DFT results

HSE06 (relaxed in HSE06) gives H interstitial in 2:3:1 (In:Ga:Zn) amorphous In-Ga-Zn oxide (174-atom sample no. 2) (remark: a learned potential made the glass; the activation energy is too high, to judge by measurements) a long-range diffusion barrier relative to the most stable site, q = +1 of 1.52 eV.